- CrNi₇ [No. 123], neutral missing Ni atom (site 3 of 3), 32-atom cell: DFT (PBEsol) average outward movement of the atoms coordinating the defect site -0.033 Å, greatest distance moved by any host atom 0.056 Å
- Y3PdAl3Si2, (10-10) film, about 12 Å thick (on the ordered crystal's own axes), with Gd for the outermost Y: DFT (PBEsol) calculated electronic band gap 0.00 eV
- TaTi₃C₄ [No. 221], Ge atom occupying a C lattice site (next to 2 Ta and 4 Ti), 1 in 16: rev-vdW-DF2 (remark: doubtful: it includes the strain energy of another functional's geometry) substitution energy E_sub 4.01 eV
- Ti₂In₂N [No. 166]: DFT (PBEsol) V/N 16.1 Å³ per atom
- La₅NS₄ [No. 166], (010) surface plane, 7.9 Å film: r²SCAN+D3(BJ) vacuum work function 2.02 eV
- ZrTiSi [No. 129], (100) surface plane, 9.4 Å film: WC (remark: doubtful: it includes the strain energy of another functional's geometry) surface energy γ 2.46 J m⁻²
- CoNi₃Cu₂ [No. 31], (100) surface plane, 3.7 Å film: DFT (PBEsol) total magnetic moment per atom 0.64 μB/atom
- RaTe [No. 225], (001) surface plane, 10.7 Å film: r2SCAN meta-GGA ionization potential 4.39 eV
- BiRhF₆ [No. 148], Hf atom occupying a Bi lattice site, 1 in 4: HSE06 hybrid DFT calculated largest eigenvalue gap in the neighborhood of the Fermi level 2.243 eV, calculated highest occupied to lowest unoccupied eigenvalue gap 0.000 eV, total magnetization of the cell 1 μ_B, largest on-site spin moment 0.266 μ_B
- GdCuO₃ [No. 62], (100) surface plane, 12.5 Å film: DFT (PBEsol) CBM depth below vacuum 5.57 eV
- Pd₄Te [No. 114], (110) surface plane, 11.4 Å film: HISS D(E) averaged from about 0.2 eV below to about 0.2 eV above EF 0.550 states/eV per atom
- YHOSe [No. 11], (100) surface plane, 15.4 Å film: SevenNet-l3i5+D3(BJ) (machine-learned potential) surface energy γ 0.63 J m⁻²